Computed values

## Ba2Hf3O8 (space group C2/m, no. 12)
DFT (r2SCAN) results
magnetic moment: 0.00 μ_B/atom

## PbCd2S3 (space group Pmn21)
r2SCAN+rVV10 results
magnetic moment: 0.00 μ_B/atom

## Ni20Pt9 (space group P-3, no. 147)
DFT (r2SCAN) results
remark: the magnetic order is undecided
magnetic moment: 0.59 μ_B/atom

## NiSb2O6 (space group P42/mnm)
hybrid DFT (HSE06) results
magnetic moment: 0.00 μ_B/atom

## YOsAl2 (space group Cmcm, no. 63)
DFT (r2SCAN) results
magnetic moment: 0.00 μ_B/atom

## Hf12GaC9Bi6 (space group P-31m)
DFT (r2SCAN) results
magnetic moment: 0.00 μ_B/atom

## CuNi14CoTh16N32 (space group I4/m, no. 87)
DFT (r2SCAN) results
remark: the magnetic order is undecided
magnetic moment: 0.04 μ_B/atom

## EuHf17(CN2)9N17F (space group P3m1, no. 156)
DFT (r2SCAN) results
remark: the magnetic order is undecided
magnetic moment: 0.11 μ_B/atom

## Lu3V8SiO24 (space group P1)
hybrid DFT (HSE06) results
magnetic moment: 0.00 μ_B/atom

## KAlSb4 (space group Pnma)
hybrid DFT (HSE06) results
magnetic moment: 0.00 μ_B/atom

## BiPdTe (space group P213, no. 198)
DFT (r2SCAN) results
magnetic moment: 0.00 μ_B/atom

## Ba6RuSb2 (space group Fm-3m, no. 225)
r2SCAN+rVV10 results
magnetic moment: 0.00 μ_B/atom

## WTe2S2O15 (space group P-1, no. 2)
r2SCAN+D4 results
magnetic moment: 0.00 μ_B/atom

## Ga11Al12Ge2As23 (space group P3m1)
r2SCANh results
magnetic moment: 0.00 μ_B/atom

## rock-salt ScP (space group Fm-3m)
r2SCAN+rVV10 results
magnetic moment: 0.00 μ_B/atom

## Ba3Mg2Sn3 (space group Cmcm, no. 63)
DFT (r2SCAN) results
magnetic moment: 0.00 μ_B/atom